DFT results

formula & space group & theory & result \\
\hline
CsK₃Au₂H₆ (cesium potassium gold hydride) & #164 & r2SCAN & hole mass (in the ab plane) 2.0 m_e; hole mass (along c) 2.9 m_e \\
AgAuAl₂O₄ (silver gold aluminum oxide) & #187 & r2SCAN & hole mass (in the ab plane) 0.50 m_e; hole mass (along c) 11 m_e \\
TlAlCl4 & Pnma & r2SCAN+rVV10 & hole mass (along a) 1.2 m_e; hole mass (along c) 3.6 m_e; hole mass (along b) 7.5 m_e \\
BaSc₂(P₂O₇)₂ & #2 & r2SCAN & hole mass (at 42° from b) 4.9 m_e; hole mass (at 35° from c) 10 m_e; hole mass (at 33° from the normal to the ac plane) 12 m_e \\
CsLuFeO3 & Cmcm & r2SCAN+U & hole mass (along c) 1.6 m_e; hole mass (along a) 2.2 m_e \\
K₄SnO₃ (potassium tin oxide) & #61 & r2SCAN & hole mass (along c) 1.2 m_e; hole mass (along a) 2.5 m_e; hole mass (along b) 8.2 m_e \\
V2O3 & Iba2 & r2SCAN+U & hole mass (along a) 25 m_e; hole mass (along b) 29 m_e; hole mass (along c) 30 m_e \\
BaSn₂S₃ (barium tin sulfide) & #6 & r2SCAN+rVV10 & hole mass (at 3° from c) 0.39 m_e; hole mass (along b) 0.48 m_e; hole mass (at 3° from the normal to the bc plane) 1.2 m_e \\
Cs₃Sm₂TmSe₆ (cesium samarium thulium selenide) & #12 & r2SCAN+rVV10 & hole mass (along a) 0.56 m_e; hole mass (along b) 0.56 m_e; hole mass (normal to the ab plane) 3.9 m_e \\
TlSr2YCu2O7 & Pmm2 & r2SCAN & hole mass (along c) 0.38 m_e; hole mass (along a) 0.39 m_e \\
RbLiPbF₆ (rubidium lithium lead fluoride) & #163 & r2SCAN & hole mass (in the ab plane) 22 m_e; hole mass (along c) 47 m_e \\
HgGeS & #156 & r2SCAN+rVV10 & hole mass (in the ab plane) 4.4 m_e; hole mass (along c) 0.15 m_e \\